crystal & symmetry & method & result \\
\hline
NiIrSi2 & #26 & r2SCAN meta-GGA & elastic constant (C11) 213 GPa; elastic constant (C12) 177 GPa; elastic constant (C13) 174 GPa; elastic constant (C22) 321 GPa; elastic constant (C23) 107 GPa; elastic constant (C33) 396 GPa \\
TiNiP2 & #62 & r2SCAN meta-GGA & elastic constant (C44) 124 GPa; elastic constant (C55) 79.3 GPa; elastic constant (C66) 117 GPa \\
SrMg3Sn2 & C2/m & r2SCAN meta-GGA & elastic constant (C11) 69.1 GPa; elastic constant (C12) 21.1 GPa; elastic constant (C13) 26.5 GPa; elastic constant (C22) 83.8 GPa; elastic constant (C23) 22.6 GPa; elastic constant (C33) 62.0 GPa \\
Eu3(BO3)2 & #15 & r2SCAN meta-GGA & elastic constant (C44) 33.0 GPa; elastic constant (C55) 32.3 GPa; elastic constant (C66) 38.2 GPa; elastic constant (C15) 19.5 GPa; elastic constant (C25) 21.5 GPa; elastic constant (C35) 28.5 GPa \\
Ni4PdPt & #47 & r2SCAN meta-GGA & elastic constant (C11) 345 GPa; elastic constant (C12) 163 GPa; elastic constant (C13) 134 GPa; elastic constant (C22) 255 GPa; elastic constant (C23) 191 GPa; elastic constant (C33) 324 GPa \\
Ta3Al2Si4 & #5 & r2SCAN meta-GGA & elastic constant (C46) -3.2 GPa \\
RaSr2Mn2Si4O14 & C2 & r²SCAN+U & elastic constant (C11) 180 GPa; elastic constant (C12) 69.0 GPa; elastic constant (C13) 60.1 GPa; elastic constant (C22) 218 GPa; elastic constant (C23) 60.8 GPa; elastic constant (C33) 169 GPa \\
Ni7Si8 & #10 & r2SCAN meta-GGA & elastic constant (C44) 82.7 GPa; elastic constant (C55) 74.4 GPa; elastic constant (C66) 99.6 GPa; elastic constant (C15) 12.1 GPa; elastic constant (C25) -1.3 GPa; elastic constant (C35) 19.6 GPa \\